Hf3Ni4Ge2Si2 [C2/m], In substituting for Si, 1 in 6 | BEEF-vdW (remark: doubtful: it includes the strain energy of another functional's geometry) | substitution energy: 2.3 eV
MgTiAu4 [Cmmm], (010) surface, 8.6 Å film | DFT (PBEsol) | electronic DOS in a window of about ±0.2 eV centered on the Fermi energy: 0.835 states/eV per atom
LaScNi₂Sn₂(101̄0) surface [P3̄m1], 3.8 Å film | r2SCAN+SOC | electronic DOS in a window of about ±0.2 eV centered on the Fermi energy: 1.368 states/eV per atom
RuZn4 [I4/m], (110) surface, 13.2 Å film | DFT (r2SCAN) | nearest-neighbor distance averaged over all atoms: 2.569 Å | film thickness (nucleus to nucleus): 12.16 Å | shortest interatomic distance: 2.484 Å
LiBaBi(1 0 0) surface [P4/nmm], 14.9 Å film | DFT (PBEsol) | nearest-neighbor distance averaged over all atoms: 3.015 Å | film thickness (nucleus to nucleus): 14.57 Å | shortest interatomic distance: 2.708 Å
Ca₂Ni₃ZnSi₄ [C222], Ni-site Fe (4-fold site), 1 in 9 | MACE-MPA-0 (machine-learned potential) | substitution energy: 0.7 eV
AuInSSe [Cm] | DFT (r2SCAN) | computed energy gap: 0.0 eV
Y₈C₂BiSb₃ [Amm2] | MACE-MPA-0 (machine-learned potential) | mean atomic volume: 26 A^3/atom
Mg₃Y₄Ru₂(1 1 0) surface [P2/m], 6.8 Å film | AM05 | WF: 2.3 eV
Ba2ZnO3 [C2/c], As substituting for O (site 1 of 4), 1 in 12 | r2SCAN+rVV10 (remark: doubtful) | total magnetic moment per cell: 0.500 μ_B | largest single-site spin moment (m_max): 0.180 μ_B
V2SiN2S2 [P-6m2], (11-20) surface, 6.0 Å film | PET-MAD-S 1.6 (machine-learned potential) | surface energy: 1.5 J/m^2
BeCd₄Se₄S [I4̄] | DFT (r2SCAN) | elastic constant C33: 77.00 GPa | elastic constant C44: 28.72 GPa | mixing energy relative to BeCd₄Se₅ and BeCd₄S₅ in the I4̄ structure: 4.493 meV atom⁻¹ | ν_VRH: 0.343 | isotropic aggregate V_P: 4.032 km/s | polycrystalline transverse sound velocity: 1.974 km/s